| Compound | Symmetry | Case | Theory | Remark | Result |
|---|---|---|---|---|---|
| monoclinic SrTeF$_6$(100) slab | #12 | 4.5 Å thick film | TASK | - | conduction band minimum below the vacuum level 1.45 eV |
| Pt2Ag | P21/m | (100) surface, 8.1 Å film | GGA-PBEsol | - | electronic density of states near the Fermi level (within about 0.2 eV) 1.202 states/eV per atom |
| RbCdInI4Br2 | C2 | - | MGGAC | doubtful | m$_h$* (harmonic average over directions) 2.166 mₑ |
| Ta3NbV | C2/m | - | r²SCAN+SOC | doubtful: it includes the strain energy of another functional's geometry | ΔE$_f$ 0.04 eV/atom |